Simulation summary

Pd₁₄AgGe [Amm2, no. 38]
functional: r2SCAN
electrons per atom (filled shells, Pd 4d): 9.3
band centre from the Fermi level (filled shells, Pd 4d): -2.49 eV
electrons per atom (filled shells, Ag 4d): 9.8
band centre from the Fermi level (filled shells, Ag 4d): -4.59 eV
electrons per atom (filled shells, Ge 4s): 1.5
band centre from the Fermi level (filled shells, Ge 4s): -8.92 eV